Simulation summary

Calculations on silver indium diselenide (AgInSe₂) in C2/m, #12 with SG4 yield an average DOS within approximately ±0.4 eV of the Fermi level of 0.354 states/eV per atom.

With r2SCAN, we obtain for the (110) surface of ZrCu2Ga in Fm-3m (8.7 Å film) a mean nearest-neighbor separation of 2.655 Å, a distance between the top and bottom atomic planes of the slab of 6.770 Å and a closest atom–atom distance of 2.644 Å.